- Ag$_{2}$F (P$\bar{3}$m1): PBE density of electronic states g(E) within roughly 0.2 eV on either side of the Fermi level 0.115 states/eV per atom
- NiH (Fm$\bar{3}$m): LDA (remark: doubtful) density of electronic states g(E) within roughly 0.2 eV on either side of the Fermi level 0.384 states/eV per atom
- ZrTi$_{2}$SnTe$_{8}$ (P2/m), 2D slab, number of layers: 3: PBE+D3(BJ) density of electronic states g(E) within roughly 0.2 eV on either side of the Fermi level 0.456 states/eV per atom
- rock-salt ZrN, (001)-oriented surface, slab thickness = 4.6 Å: PBEsol density of electronic states g(E) within roughly 0.2 eV on either side of the Fermi level 0.451 states/eV per atom